Simulation summary

r²SCAN run on amorphous InGaZnO4, Ga atom (bonded to 4 O; 3.78 Å from the defect) at an O vacancy holding two H (charge 0; as two H on metals; the missing O was bonded to 2 Ga and 1 Zn; nearest metals Ga at 1.7 Å, Ga at 1.9 Å, Zn at 2.0 Å, Zn at 3.8 Å and In at 3.9 Å) (remark: such values missed their lab check; a learned potential made the glass) finished: quadrupole coupling C_Q of ⁷¹Ga = 10.4 MHz, field-gradient asymmetry η = 0.35
RPBE//rev-vdW-DF2 run on decomposition of adsorbed Rh(hfac)(CO) to adsorbed Rh(CO) and adsorbed hexafluoroacetylacetonate on Rh(211), hfac: hexafluoroacetylacetonate (remark: this method puts whole depositions too far uphill) finished: reaction energy (each species adsorbed separately) = 0.34 eV
transition-state theory on rev-vdW-DF2//r2SCAN+rVV10 run on β-Si3N4(0001) terminated with 6.0 NH2 and 6.0 NH groups per nm², reaction N-AlEt2* + NH3 → N-AlEt(NH2)* + C2H6 (co-reactant's ligand exchange; following N-H* + AlEt3 → N-AlEt2* + C2H6; the grafted Al is bonded to one N and two NH2 of the surface), periodic surface cell, 1.50 nm² (remark: r2SCAN+rVV10 missed its lab check on barriers; a higher saddle may lie on the way; a lower path may exist) finished: log10 of the rate constant of crossing the barrier in s⁻¹ (from the adsorbed state, 300 °C) = -2.4, log10 of the rate constant of crossing the barrier in s⁻¹ (from the adsorbed state, 400 °C) = -0.3
r2SCAN+rVV10 run on amorphous Al2O3 with 7.2 OH per nm², MoO2Cl2 adsorbed on a full inhibitor layer of iodoethane (bound by EtI + H* → C2H5* + HI; 4.5 per nm²), 1.11 nm² cell (remark: not checked against measurements; one patch of a glass that a learned potential made; the slab has a lower form) finished: molecular adsorption energy (negative if bound) = -1.00 eV
r2SCAN+rVV10 run on vacuum-separated HfO2 (-101) slab containing 8 cation layers and constructed from the monoclinic structure (space group P21/c), 2×1 in-plane supercell, unpassivated (remark: not checked against measurements) finished: mean cation Bader charge in cation layer 1 (counted from the surface, mean of both faces) = 2.58 e, mean cation Bader charge in cation layer 2 (counted from the surface, mean of both faces) = 2.65 e, mean cation Bader charge in cation layer 3 (counted from the surface, mean of both faces) = 2.65 e, mean cation Bader charge in cation layer 4 (counted from the surface, mean of both faces) = 2.65 e
HSE06 run on model structure 2 for the SiO2-on-Si(001) system, Si atom (bonded to 2 O at 1.64 Å and 2 Si at 2.43 to 2.44 Å; 0.8 Å into the Si from the interface) in a stack (remark: one small model of the interface) finished: intrinsic-atomic-orbital (IAO) charge of Si (ground state) = 1.07 e
PBEsol ΔSCF on r2SCAN+rVV10 geometries run on clean (10-10) surface of GaN, N atom (in C2H6N; bonded to 2 C, and to Ga of the surface) of the adsorbed product of the step SiMe3(NMe2) → SiMe3* + NMe2*, 1.01 nm⁻² coverage (remark: its lab check passed, but had no case like this; the product may have lower forms) finished: core-level N 1s binding energy (from the vacuum level of the adsorbate-free surface, calibrated to one measured line) = 402.47 eV, core-level N 1s binding-energy shift (relative to the substrate's own line) = 0.39 eV
r²SCAN run on amorphous In-Ga-Zn oxide (In:Ga:Zn = 1:3:6), O atom (bonded to 1 Ga and 3 Zn; 2.52 Å from the defect) at an O vacancy holding one H (charge -1; as H on metal; the missing O was bonded to 1 Ga and 3 Zn; nearest metals Zn at 1.4 Å, Zn at 1.4 Å, Zn at 1.6 Å, Zn at 3.4 Å and Zn at 3.4 Å) (remark: not checked against measurements; a learned potential made the glass; metals trap two of the electrons, and in HSE06 such forms are almost never as stable as charge +1; without the cell's charged background, about 0.2 eV higher per unit of positive charge; with the core hole its sign may differ) finished: initial-state O 1s binding-energy shift (relative to its element's mean in the defect-free film) = 0.13 eV, initial-state O 1s binding-energy shift (relative to the same atom without the defect) = 0.10 eV
PBEsol run on NiSi (Pnma), randomly placed Ni atoms on Si sites, 3.1 per 100 lattice sites, or 6% of the Si sites (remark: a cell changed shape, which a film might not allow) finished: typical distance from Si to the nearest Si = 2.60 Å, typical distance from Si to the nearest Ni = 2.26 Å, typical distance from Ni to the nearest Ni = 2.59 Å
PBEsol on HSE06 geometries run on diamond-cubic Ge (Fd-3m), vacancy of Ge next to interstitial F, at the measured lattice, charge -2, spin 1/2, about C1 symmetry, nucleus: Ge with 3 Ge at 2.47 to 2.54 Å and 1 F at 2.75 Å, 3.24 Å from the atom with the most spin (remark: probably depends on the cell's size; sensitive to the k-mesh; the isotropic part lacks core polarization) finished: isotropic ⁷³Ge hyperfine coupling a = -139 MHz, axial ⁷³Ge hyperfine coupling b (A∥ = a + 2b) = -4.03 MHz
rev-vdW-DF2 run on Al(CH2CHCH2)(CH3) on the Al/Ir-terminated (110) surface of IrAl finished: net Bader charge on the adsorbate = 0.47 e, work function change on adsorption (one adsorbate per 1.02 nm²) = -0.58 eV, highest harmonic wavenumber of the adsorbate = 3068 cm-1
transition-state theory on ωB97M-V//PBE0-D3(BJ) run on gas-phase reaction Sn(tBu)(NMe2)3 + NH3 → Sn(NH2)(NMe2)3 + isobutane (remark: not checked against measurements; the barrier from the reactants' complex may be much higher) finished: log10 of the rate per molecule in s⁻¹ under 100 Pa of the co-reactant (200 °C) = -19.3, log10 of the rate per molecule in s⁻¹ under 100 Pa of the co-reactant (300 °C) = -15.5, log10 of the rate per molecule in s⁻¹ under 100 Pa of the co-reactant (400 °C) = -12.8
ωB97M-V/SMD//B3LYP-D4 run on intermediate in the aqueous cleavage of the Si-C bond of SiF3-CH3 (a cluster model of a low-k organosilicate) by water, 3 further explicit waters, in pure water, associative path; at this point: adduct finished: Si-C Wiberg bond order (bond to the leaving group) = 0.80, intrinsic atomic orbital charge on the central Si = 1.95 e, intrinsic atomic orbital charge on the leaving C = -0.95 e, Si-O Wiberg bond order (new bond) = 0.37
rev-vdW-DF2 run on Ni(iPr-dad)2 adsorbed on Si-terminated NiSi2(111), iPr-dad: 1,4-diisopropyl-1,4-diazabutadiene (remark: this method missed its lab check on binding energies) finished: harmonic free energy of adsorption at 10 Pa (200 °C) = 0.21 eV, harmonic free energy of adsorption at 10 Pa (300 °C) = 0.51 eV, harmonic free energy of adsorption at 10 Pa (400 °C) = 0.81 eV
RPBE//rev-vdW-DF2 run on reaction AlH(N(CH3)2)2* → Al(N(CH3)2)2* + H* on Al-terminated θ-CuAl2(001) finished: activation barrier from the adsorbed reactant = 0.44 eV, energy of the transition state relative to the gas-phase reactant = -0.83 eV
PBEsol (partly with r2SCAN force constants) + T-matrix and Boltzmann transport run on zinc-blende GaP (F-43m), interstitial O, neutral, 1e20 defects/cm³ (remark: the same calculation in r2SCAN missed its lab check; rough, as an atom is too loosely held to be harmonic) finished: lattice thermal conductivity at 200 K = 73.6 W/(m K), lattice thermal conductivity at 400 K = 39.4 W/(m K), lattice thermal conductivity at 600 K = 26.7 W/(m K)
r²SCAN run on a-In–Ga–Zn–O with cation ratio In:Ga:Zn = 2:1:1, O atom (bonded to 2 In and 2 Zn at 1.92 to 2.17 Å), melt-quench model no. 3, without defects (remark: such values missed their lab check; a learned potential made the glass) finished: quadrupole coupling C_Q of ¹⁷O = 0.74 MHz, field-gradient asymmetry η = 0.89
transition-state theory on r2SCAN+rVV10 run on bare tungsten(110), reaction pyridine → C5H4N* + H* (by C-H scission), lateral cell area 1.13 nm², under 10 Pa of gas (remark: this method missed its lab check on sticking probabilities; assumes that the H is carried off) finished: log10 of the net rate per site in s⁻¹, ignoring competing reactions (150 °C) = 4.4, log10 of the net rate per site in s⁻¹, ignoring competing reactions (250 °C) = 4.4, log10 of the net rate per site in s⁻¹, ignoring competing reactions (350 °C) = 4.4, log10 of the net rate per site in s⁻¹, ignoring competing reactions (450 °C) = 4.3
optB88-vdW//rev-vdW-DF2 run on dissociation step *SiH3SiH2 → *SiH3 + *SiH2 on the (110) facet of CoSi2 terminated by both Co and Si (remark: not checked against measurements; a bond is so stretched that an adsorbate may be little more than its pieces) finished: reaction energy (each species adsorbed separately) = -0.02 eV
rev-vdW-DF2//r2SCAN+rVV10 run on clean Ni(111) surface after uptake of 6.4 H atoms/nm², reaction 1/2 H2(g) → H(surface), 0.62 nm^2 surface supercell (remark: r2SCAN+rVV10 missed its lab check; its electronic state is in doubt) finished: mean reaction energy (from zero up to this coverage) = -0.54 eV, mean reaction energy (from 4.8 per nm² up to this coverage) = -0.56 eV
rev-vdW-DF2 run on the reaction AlHI2* → AlHI* + I* on Cu(111) finished: Al-I distance in the transition state (breaking bond) = 3.74 Å, magnitude of the transition state's imaginary frequency (rigid slab) = 40 cm-1, net Bader charge on the adsorbate in the transition state = 0.28 e, zero-point correction to the forward barrier = -0.01 eV
B2GP-PLYP-D3(BJ)//ωB97X-D3(BJ) run on gas-phase dissociative electron attachment e⁻ + 1,3,5-C6H3F3 → C6H3F2⁻ (SMILES Fc1c[c]cc(F)c1) + F, parent molecule: 1,3,5-trifluorobenzene (remark: not checked against measurements) finished: thermochemical threshold energy at 0 K = 3.75 eV
binary-encounter-Bethe (BEB) theory on Hartree-Fock orbitals with an ωB97M-V threshold run on gaseous TiCl2(OEt), name: dichloro(ethoxo)titanium (remark: not checked against measurements; Hartree-Fock's electronic state may differ from DFT's) finished: peak total electron-impact ionization cross section = 16.3 Å², electron energy at the peak of the ionization cross section = 76 eV
r2SCAN ΔSCF run on wurtzite AlN (P6_3mc), phosphorus dopant on an aluminum site, charge -2, atom: Al with 5 N at 1.93 to 2.07 Å, 4.6 Å from the defect (remark: such values missed their lab check, which had only other elements) finished: core-level Al 2p binding-energy shift (relative to the perfect crystal) = -0.96 eV, initial-state part of the Al 2p shift (relative to the perfect crystal) = -0.84 eV, final-state (screening) part of the Al 2p shift (relative to the perfect crystal) = -0.12 eV